SiMeCl3 adsorbed on Si(100)-(2×1), with one OH and one H on each dimer, and every OH on the same side of the row, molecularly adsorbed at 0.85 per nm² by RPBE-D3//r2SCAN+rVV10 (remark: not checked against measurements; the clean slab may have lower forms) -> energy of adsorption, negative when adsorption is favorable -0.43 eV
SnMe(NMe2)3 adsorbed on bare Cu(111), molecularly adsorbed at 0.67 per nm² by r2SCAN+rVV10 (remark: this method missed its lab check; at best metastable, as a reacted form is lower in r2SCAN+rVV10) -> energy of adsorption, negative when adsorption is favorable -2.52 eV
HF on amorphous SiO2 with 4.1 Si-CH3 groups/nm², molecularly adsorbed at 0.69 per nm² by HSE06-D3//r2SCAN+rVV10 (remark: not checked against measurements; one small patch, and a learned potential made the glass) -> energy of adsorption, negative when adsorption is favorable -0.39 eV
CoCp(CO)2 adsorbed on fluorinated monoclinic HfO2(001), with 7.6 bridging F per nm², molecularly adsorbed at 0.95 per nm² by r2SCAN+rVV10 (remark: not checked against measurements; one of several forms of this termination; the surface is metastable, as it has a lower form) -> energy of adsorption, negative when adsorption is favorable -1.08 eV
SiH2(NEt2)2 adsorbed on bare W(110), molecularly adsorbed at 0.67 per nm² by vdW-DF2 (remark: the same calculation in r2SCAN+rVV10 missed its lab check; at best metastable, as a reacted form is lower in r2SCAN+rVV10) -> energy of adsorption, negative when adsorption is favorable -2.01 eV
atomic O adsorbed on hydroxylated monoclinic ZrO2(-111), with 2.3 terminal OH, 2.3 bridging OH and 2.3 H2O per nm², adsorbate surface density 0.75 × 10¹⁸ m⁻² by ωB97M-V//r2SCAN+rVV10 (remark: not checked against measurements) -> energy of adsorption, negative when adsorption is favorable -2.45 eV, adsorption energy using one-half the total energy of free O2 as the zero 0.23 eV
B2H6 on β-Si3N4(0001) with surface coverages of 6.0 NH2/nm² and 6.0 NH/nm², molecularly adsorbed at 0.67 per nm² by rev-vdW-DF2//r2SCAN+rVV10 (remark: not checked against measurements) -> energy of adsorption, negative when adsorption is favorable -0.30 eV
AsH3 adsorbed on bare α-Al2O3(0001), coverage 0.73 per nm², intact by HSE06-D3//r2SCAN+rVV10 (remark: not checked against measurements) -> energy of adsorption, negative when adsorption is favorable -0.95 eV
CH3CCH adsorbed on Si-terminated hexagonal MoSi2(10-11) by RPBE//rev-vdW-DF2 (remark: the same calculation in rev-vdW-DF2 missed its lab check) -> Ead (negative = bound) -1.71 eV, formation energy with CH4(g) and H2(g) as reference states 3.26 eV
H2 adsorbed on bare RuAl(110), coverage 1.00 per nm², intact by vdW-DF2 (remark: the same calculation in r2SCAN+rVV10 missed its lab check; partly dissociated, with a bond stretched by over 18%) -> energy of adsorption, negative when adsorption is favorable -0.35 eV
BH2N(C(CH3)(NCH3))(CH3) on Ir(111) by optB88-vdW//rev-vdW-DF2 (remark: the same calculation in rev-vdW-DF2 missed its lab check; a bond is so stretched that an adsorbate may be little more than its pieces; some starts fell apart, so it may be short-lived) -> Ead (negative = bound) -2.72 eV, energy of formation from BH3(g), NH3(g), CH4(g) and H2(g) 0.36 eV
MeOH adsorbed on fluorinated anatase TiO2(101), with 5.2 terminal F and 5.2 bridging F per nm², molecularly adsorbed at 0.86 per nm² by r2SCAN+rVV10 (remark: not checked against measurements) -> energy of adsorption, negative when adsorption is favorable -0.61 eV
TaCl5 adsorbed on the hydroxylated bixbyite Y2O3 (111) surface (3.1 bridging OH nm⁻²), molecularly adsorbed at 0.52 per nm² by r2SCAN+rVV10 (remark: not checked against measurements; at best metastable, as a reacted form is lower in r2SCAN+rVV10; a bond of the surface opens) -> energy of adsorption, negative when adsorption is favorable -4.16 eV
adsorbed CH2CCH2 on Mo(111) by RPBE//rev-vdW-DF2 (remark: the same calculation in rev-vdW-DF2 missed its lab check) -> Ead (negative = bound) -1.70 eV, formation energy with CH4(g) and H2(g) as reference states 3.14 eV
atomic Cl adsorbed on Rh(111) precovered with 11.9 Zn per nm², 1.01 nm² cell by rev-vdW-DF2 (remark: this method missed its lab check on clean surfaces; the surface itself rearranges; the layer rearranges into a higher form than its reference, and a lower one may exist) -> Ead (negative = bound) -3.62 eV, adsorption energy relative to that on the clean surface (positive = destabilized) -0.01 eV
Ti(OiPr)4 adsorbed on bare NiSi(010), in the setting Pnma, whose b is the shortest axis, coverage 0.44 per nm², intact by rev-vdW-DF2 (remark: not checked against measurements; partly dissociated, with a bond stretched by over 18%; the thin slab distorts; the surface is metastable, as it has a lower form) -> energy of adsorption, negative when adsorption is favorable -2.97 eV